Boltzmann equation in the hybrid HSE06+D3 gives vanadyl arsenate (VO(AsO4)) in No. 85 (temperature: 300) a mean phonon thermal conductivity at 300 K from Boltzmann transport with the HSE06 hybrid functional of 8.89 W m⁻¹ K⁻¹, a HSE06-BTE phonon thermal conductivity at 300 K, minimised over all directions of 3.41 W m⁻¹ K⁻¹, a max-to-min anisotropy ratio of the phonon thermal conductivity at 300 K from HSE06 BTE calculations of 3.42, an average phonon linewidth-to-frequency ratio at 300 K from the Boltzmann transport equation with HSE06 of 1.64 % and a ratio of coherences' conductivity κC to total lattice thermal conductivity at 300 K (Boltzmann equation, HSE06) of 3.95 %.

Boltzmann equation in the hybrid HSE06 gives tungsten trioxide (WO3) in No. 165 (temperature: 300) a mean phonon thermal conductivity at 300 K from Boltzmann transport with the HSE06 hybrid functional of 5.40 W m⁻¹ K⁻¹, a HSE06-BTE phonon thermal conductivity at 300 K, minimised over all directions of 3.81 W m⁻¹ K⁻¹, a max-to-min anisotropy ratio of the phonon thermal conductivity at 300 K from HSE06 BTE calculations of 2.25, an average phonon linewidth-to-frequency ratio at 300 K from the Boltzmann transport equation with HSE06 of 1.70 % and a ratio of coherences' conductivity κC to total lattice thermal conductivity at 300 K (Boltzmann equation, HSE06) of 12.22 %.

Boltzmann equation in the hybrid HSE06 predicts that sulvanite VCu3S4 in No. 215 (temperature: 300) has a mean phonon thermal conductivity at 300 K from Boltzmann transport with the HSE06 hybrid functional of 7.73 W m⁻¹ K⁻¹, a HSE06-BTE phonon thermal conductivity at 300 K, minimised over all directions of 7.73 W m⁻¹ K⁻¹, a max-to-min anisotropy ratio of the phonon thermal conductivity at 300 K from HSE06 BTE calculations of 1.00 and an average phonon linewidth-to-frequency ratio at 300 K from the Boltzmann transport equation with HSE06 of 2.31 %.

Boltzmann equation in the hybrid HSE06+D3 gives Ge6Sb3As in Pm (temperature: 300) a mean phonon thermal conductivity at 300 K from Boltzmann transport with the HSE06 hybrid functional of 8.48 W m⁻¹ K⁻¹, a HSE06-BTE phonon thermal conductivity at 300 K, minimised over all directions of 2.17 W m⁻¹ K⁻¹, a max-to-min anisotropy ratio of the phonon thermal conductivity at 300 K from HSE06 BTE calculations of 7.41, an average phonon linewidth-to-frequency ratio at 300 K from the Boltzmann transport equation with HSE06 of 0.56 % and a ratio of coherences' conductivity κC to total lattice thermal conductivity at 300 K (Boltzmann equation, HSE06) of 0.62 %.

Boltzmann equation in the hybrid HSE06 predicts that MgSr3BaRbSbTe4 in No. 129 (temperature: 300) has a mean phonon thermal conductivity at 300 K from Boltzmann transport with the HSE06 hybrid functional of 2.87 W m⁻¹ K⁻¹, a HSE06-BTE phonon thermal conductivity at 300 K, minimised over all directions of 1.02 W m⁻¹ K⁻¹, a max-to-min anisotropy ratio of the phonon thermal conductivity at 300 K from HSE06 BTE calculations of 3.74, an average phonon linewidth-to-frequency ratio at 300 K from the Boltzmann transport equation with HSE06 of 1.70 % and a ratio of coherences' conductivity κC to total lattice thermal conductivity at 300 K (Boltzmann equation, HSE06) of 6.66 %.

Boltzmann equation in the hybrid HSE06 predicts that GaGe8As in No. 160 (temperature: 300) has a mean phonon thermal conductivity at 300 K from Boltzmann transport with the HSE06 hybrid functional of 43.09 W m⁻¹ K⁻¹, a HSE06-BTE phonon thermal conductivity at 300 K, minimised over all directions of 37.08 W m⁻¹ K⁻¹, a max-to-min anisotropy ratio of the phonon thermal conductivity at 300 K from HSE06 BTE calculations of 1.24, an average phonon linewidth-to-frequency ratio at 300 K from the Boltzmann transport equation with HSE06 of 0.45 % and a ratio of coherences' conductivity κC to total lattice thermal conductivity at 300 K (Boltzmann equation, HSE06) of 0.47 %.

Boltzmann equation in the hybrid HSE06 gives GaGeCN in No. 160 (temperature: 300, grain: 20) a mean phonon thermal conductivity at 300 K from Boltzmann transport with the HSE06 hybrid functional of 159.80 W m⁻¹ K⁻¹, a HSE06-BTE phonon thermal conductivity at 300 K, minimised over all directions of 156.65 W m⁻¹ K⁻¹, a max-to-min anisotropy ratio of the phonon thermal conductivity at 300 K from HSE06 BTE calculations of 1.03, an average phonon linewidth-to-frequency ratio at 300 K from the Boltzmann transport equation with HSE06 of 0.17 %, a ratio of coherences' conductivity κC to total lattice thermal conductivity at 300 K (Boltzmann equation, HSE06) of 0.19 % and an isotropically averaged κph for 20 nm grains at 300 K at the HSE06 level of 18.8 W m⁻¹ K⁻¹.

Boltzmann equation in the hybrid HSE06 gives scheelite hafnium germanate (temperature: 300) a mean phonon thermal conductivity at 300 K from Boltzmann transport with the HSE06 hybrid functional of 12.57 W m⁻¹ K⁻¹, a smallest principal value of the lattice thermal conductivity tensor at 300 K (HSE06) of 9.70 W m⁻¹ K⁻¹, a max-to-min anisotropy ratio of the phonon thermal conductivity at 300 K from HSE06 BTE calculations of 1.44, an average phonon linewidth-to-frequency ratio at 300 K from the Boltzmann transport equation with HSE06 of 1.08 % and a ratio of coherences' conductivity κC to total lattice thermal conductivity at 300 K (Boltzmann equation, HSE06) of 2.96 %.

Boltzmann equation in the hybrid HSE06 gives SnCd3Na2O6 in No. 70 (temperature: 300) a mean phonon thermal conductivity at 300 K from Boltzmann transport with the HSE06 hybrid functional of 1.80 W m⁻¹ K⁻¹, a HSE06-BTE phonon thermal conductivity at 300 K, minimised over all directions of 1.45 W m⁻¹ K⁻¹, a max-to-min anisotropy ratio of the phonon thermal conductivity at 300 K from HSE06 BTE calculations of 1.43, an average phonon linewidth-to-frequency ratio at 300 K from the Boltzmann transport equation with HSE06 of 4.18 % and a ratio of coherences' conductivity κC to total lattice thermal conductivity at 300 K (Boltzmann equation, HSE06) of 28.44 %.

Boltzmann equation in the hybrid HSE06 predicts that zinc silicon nitride (ZnSiN2) in No. 122 (temperature: 300) has a mean phonon thermal conductivity at 300 K from Boltzmann transport with the HSE06 hybrid functional of 53.73 W m⁻¹ K⁻¹, a smallest principal value of the lattice thermal conductivity tensor at 300 K (HSE06) of 52.2 W m⁻¹ K⁻¹, a max-to-min anisotropy ratio of the phonon thermal conductivity at 300 K from HSE06 BTE calculations of 1.09, an average phonon linewidth-to-frequency ratio at 300 K from the Boltzmann transport equation with HSE06 of 0.68 % and a ratio of coherences' conductivity κC to total lattice thermal conductivity at 300 K (Boltzmann equation, HSE06) of 0.35 %.

Boltzmann equation in the hybrid HSE06 gives Mn4RbO8 in No. 8 (temperature: 300) (remark: without scattering by spins) a mean phonon thermal conductivity at 300 K from Boltzmann transport with the HSE06 hybrid functional of 10.93 W m⁻¹ K⁻¹, a smallest principal value of the lattice thermal conductivity tensor at 300 K (HSE06) of 2.91 W m⁻¹ K⁻¹ and a HSE06 anisotropy ratio (max/min) of the lattice thermal conductivity at 300 K of 8.3.

Boltzmann equation in the hybrid HSE06 predicts that HfZrO4 in I-4m2 (temperature: 300, grain: 20) has a mean phonon thermal conductivity at 300 K from Boltzmann transport with the HSE06 hybrid functional of 15.96 W m⁻¹ K⁻¹, a HSE06-BTE phonon thermal conductivity at 300 K, minimised over all directions of 8.22 W m⁻¹ K⁻¹, a max-to-min anisotropy ratio of the phonon thermal conductivity at 300 K from HSE06 BTE calculations of 2.41, an average phonon linewidth-to-frequency ratio at 300 K from the Boltzmann transport equation with HSE06 of 1.60 %, a ratio of coherences' conductivity κC to total lattice thermal conductivity at 300 K (Boltzmann equation, HSE06) of 2.00 % and an isotropically averaged κph for 20 nm grains at 300 K at the HSE06 level of 6.4 W m⁻¹ K⁻¹.

Boltzmann equation in the hybrid HSE06 gives Ba2SrAg3Cu3Si3Te12 in P1 (temperature: 300) a mean phonon thermal conductivity at 300 K from Boltzmann transport with the HSE06 hybrid functional of 0.40 W m⁻¹ K⁻¹, a HSE06-BTE phonon thermal conductivity at 300 K, minimised over all directions of 0.37 W m⁻¹ K⁻¹, a max-to-min anisotropy ratio of the phonon thermal conductivity at 300 K from HSE06 BTE calculations of 1.16, a HSE06 average phonon linewidth-to-frequency ratio at 300 K of 6.4 % and a fraction of the lattice thermal conductivity due to wave-like tunneling at 300 K with the HSE06 hybrid functional of 40 %.

Boltzmann equation in the hybrid HSE06 gives YBaTlSi3O9 in No. 2 (temperature: 300) a mean phonon thermal conductivity at 300 K from Boltzmann transport with the HSE06 hybrid functional of 1.21 W m⁻¹ K⁻¹, a HSE06-BTE phonon thermal conductivity at 300 K, minimised over all directions of 1.08 W m⁻¹ K⁻¹, a max-to-min anisotropy ratio of the phonon thermal conductivity at 300 K from HSE06 BTE calculations of 1.29, a HSE06 average phonon linewidth-to-frequency ratio at 300 K of 2.4 % and a ratio of coherences' conductivity κC to total lattice thermal conductivity at 300 K (Boltzmann equation, HSE06) of 21.85 %.

Boltzmann equation in the hybrid HSE06 predicts that SnMnGeO6 in No. 149 (temperature: 300) (remark: without scattering by spins) has a mean phonon thermal conductivity at 300 K from Boltzmann transport with the HSE06 hybrid functional of 28.88 W m⁻¹ K⁻¹, a HSE06-BTE phonon thermal conductivity at 300 K, minimised over all directions of 28.45 W m⁻¹ K⁻¹ and a max-to-min anisotropy ratio of the phonon thermal conductivity at 300 K from HSE06 BTE calculations of 1.02.

Boltzmann equation in the hybrid HSE06 predicts that Al6Pb4O12Te in No. 217 (temperature: 300) has a mean phonon thermal conductivity at 300 K from Boltzmann transport with the HSE06 hybrid functional of 1.38 W m⁻¹ K⁻¹, a HSE06-BTE phonon thermal conductivity at 300 K, minimised over all directions of 1.38 W m⁻¹ K⁻¹, a max-to-min anisotropy ratio of the phonon thermal conductivity at 300 K from HSE06 BTE calculations of 1.00 and an average phonon linewidth-to-frequency ratio at 300 K from the Boltzmann transport equation with HSE06 of 5.06 %.

Boltzmann equation in the hybrid HSE06 predicts that Be2PoTe in No. 115 (temperature: 300) has a mean phonon thermal conductivity at 300 K from Boltzmann transport with the HSE06 hybrid functional of 48.79 W m⁻¹ K⁻¹, a HSE06-BTE phonon thermal conductivity at 300 K, minimised over all directions of 37.53 W m⁻¹ K⁻¹, a max-to-min anisotropy ratio of the phonon thermal conductivity at 300 K from HSE06 BTE calculations of 1.45, an average phonon linewidth-to-frequency ratio at 300 K from the Boltzmann transport equation with HSE06 of 0.34 % and a ratio of coherences' conductivity κC to total lattice thermal conductivity at 300 K (Boltzmann equation, HSE06) of 0.11 %.

Boltzmann equation in the hybrid HSE06 gives CdGeAsP in I212121 (temperature: 300) a mean phonon thermal conductivity at 300 K from Boltzmann transport with the HSE06 hybrid functional of 9.31 W m⁻¹ K⁻¹, a HSE06-BTE phonon thermal conductivity at 300 K, minimised over all directions of 8.80 W m⁻¹ K⁻¹, a max-to-min anisotropy ratio of the phonon thermal conductivity at 300 K from HSE06 BTE calculations of 1.10, an average phonon linewidth-to-frequency ratio at 300 K from the Boltzmann transport equation with HSE06 of 0.96 % and a ratio of coherences' conductivity κC to total lattice thermal conductivity at 300 K (Boltzmann equation, HSE06) of 0.63 %.

Boltzmann equation in the hybrid HSE06 predicts that NaCuO2 in C2/m (temperature: 300) has a mean phonon thermal conductivity at 300 K from Boltzmann transport with the HSE06 hybrid functional of 16.67 W m⁻¹ K⁻¹, a smallest principal value of the lattice thermal conductivity tensor at 300 K (HSE06) of 4.15 W m⁻¹ K⁻¹, a HSE06 anisotropy ratio (max/min) of the lattice thermal conductivity at 300 K of 9.2, a HSE06 average phonon linewidth-to-frequency ratio at 300 K of 2.2 % and a ratio of coherences' conductivity κC to total lattice thermal conductivity at 300 K (Boltzmann equation, HSE06) of 1.62 %.

Boltzmann equation in the hybrid HSE06 predicts that magnesite (magnesium carbonate) in No. 167 (temperature: 300, grain: 20) has a mean phonon thermal conductivity at 300 K from Boltzmann transport with the HSE06 hybrid functional of 15.19 W m⁻¹ K⁻¹, a HSE06-BTE phonon thermal conductivity at 300 K, minimised over all directions of 14.94 W m⁻¹ K⁻¹, a max-to-min anisotropy ratio of the phonon thermal conductivity at 300 K from HSE06 BTE calculations of 1.03, an average phonon linewidth-to-frequency ratio at 300 K from the Boltzmann transport equation with HSE06 of 0.91 %, a ratio of coherences' conductivity κC to total lattice thermal conductivity at 300 K (Boltzmann equation, HSE06) of 2.24 % and an isotropically averaged κph for 20 nm grains at 300 K at the HSE06 level of 7.8 W m⁻¹ K⁻¹. Measurements on it find a thermal conductivity of 5.83 W/(m K) (magnesite).

Boltzmann equation in the hybrid HSE06 gives AlZnON in No. 156 (temperature: 300, grain: 20) a mean phonon thermal conductivity at 300 K from Boltzmann transport with the HSE06 hybrid functional of 61.68 W m⁻¹ K⁻¹, a HSE06-BTE phonon thermal conductivity at 300 K, minimised over all directions of 49.87 W m⁻¹ K⁻¹, a max-to-min anisotropy ratio of the phonon thermal conductivity at 300 K from HSE06 BTE calculations of 1.36, an average phonon linewidth-to-frequency ratio at 300 K from the Boltzmann transport equation with HSE06 of 0.53 %, a ratio of coherences' conductivity κC to total lattice thermal conductivity at 300 K (Boltzmann equation, HSE06) of 0.11 % and an isotropically averaged κph for 20 nm grains at 300 K at the HSE06 level of 13.2 W m⁻¹ K⁻¹.

Boltzmann equation in the hybrid HSE06 gives NiNa2O2 in No. 36 (temperature: 300) a mean phonon thermal conductivity at 300 K from Boltzmann transport with the HSE06 hybrid functional of 9.19 W m⁻¹ K⁻¹, a smallest principal value of the lattice thermal conductivity tensor at 300 K (HSE06) of 3.11 W m⁻¹ K⁻¹, a HSE06 anisotropy ratio (max/min) of the lattice thermal conductivity at 300 K of 6.6, a HSE06 average phonon linewidth-to-frequency ratio at 300 K of 2.0 % and a ratio of coherences' conductivity κC to total lattice thermal conductivity at 300 K (Boltzmann equation, HSE06) of 4.01 %.

Boltzmann equation in the hybrid HSE06 gives MoW2O9 in No. 3 (temperature: 300) a mean phonon thermal conductivity at 300 K from Boltzmann transport with the HSE06 hybrid functional of 4.93 W m⁻¹ K⁻¹, a HSE06-BTE phonon thermal conductivity at 300 K, minimised over all directions of 3.38 W m⁻¹ K⁻¹, a max-to-min anisotropy ratio of the phonon thermal conductivity at 300 K from HSE06 BTE calculations of 2.35, an average phonon linewidth-to-frequency ratio at 300 K from the Boltzmann transport equation with HSE06 of 1.96 % and a ratio of coherences' conductivity κC to total lattice thermal conductivity at 300 K (Boltzmann equation, HSE06) of 10.08 %.

Boltzmann equation in the hybrid HSE06 gives Na2InHf2O2N3 in R-3m (temperature: 300) a mean phonon thermal conductivity at 300 K from Boltzmann transport with the HSE06 hybrid functional of 11.84 W m⁻¹ K⁻¹, a smallest principal value of the lattice thermal conductivity tensor at 300 K (HSE06) of 2.75 W m⁻¹ K⁻¹, a HSE06 anisotropy ratio (max/min) of the lattice thermal conductivity at 300 K of 6, a HSE06 average phonon linewidth-to-frequency ratio at 300 K of 1.8 % and a ratio of coherences' conductivity κC to total lattice thermal conductivity at 300 K (Boltzmann equation, HSE06) of 2.22 %.

Boltzmann equation in the hybrid HSE06 predicts that Sr4Si4C3 in No. 4 (temperature: 300) has a mean phonon thermal conductivity at 300 K from Boltzmann transport with the HSE06 hybrid functional of 0.74 W m⁻¹ K⁻¹, a HSE06-BTE phonon thermal conductivity at 300 K, minimised over all directions of 0.58 W m⁻¹ K⁻¹, a max-to-min anisotropy ratio of the phonon thermal conductivity at 300 K from HSE06 BTE calculations of 1.80, an average phonon linewidth-to-frequency ratio at 300 K from the Boltzmann transport equation with HSE06 of 4.52 % and a ratio of coherences' conductivity κC to total lattice thermal conductivity at 300 K (Boltzmann equation, HSE06) of 34.30 %.